Formula  System  Method  Remark  Result
Br-Ge(111) surface with each top Ge atom singly terminated  etch step (*Ge)3GeBr + HBr(g) → (*Ge)2GeBr2 + *GeH (HBr breaking the Ge-Ge back bond), 1.25 nm² cell  HSE06-D3(BJ)//r2SCAN+rVV10 with a ωB97M-V cluster correction  not checked against measurements  adsorption energy before reaction (negative if bound) -0.20 eV; reaction energy (from the separated reactants to the product) 1.84 eV
pristine Mo(110) surface  reaction TaCl5 → TaCl4* + Cl* (dissociative adsorption), 1.12 nm² cell  RPBE//r2SCAN+rVV10  not checked against measurements  adsorption energy before reaction (negative if bound) -2.33 eV; reaction energy (from the separated reactants to the product, at the best site found) -2.82 eV
monolayer MoS2  etch step Cl2(g) → Cl (held as an anion, near the surface but with no covalent bond to it) + Cl (on 1 S) (Cl2 breaking its Cl-Cl bond), 1.40 nm² cell  RPBE//r2SCAN+rVV10  not checked against measurements  adsorption energy before reaction (negative if bound) 0.03 eV; reaction energy (from the separated reactants to the product) 1.47 eV
adsorbate-free Si₀.₇₅Ge₀.₂₅(001)-(2×1) with its in-plane lattice constrained to that of Si (−1.0%)  reaction SiH2Cl2(g) → SiHCl2* + H* (dissociative adsorption) at the two atoms of one dimer (bare Ge and bare Ge), 2.36 nm² cell  HSE06-D3(BJ)//r2SCAN+rVV10  not checked against measurements; one random arrangement of the alloy  adsorption energy before reaction (negative if bound) -0.62 eV; reaction energy (from the separated reactants to the product) -1.96 eV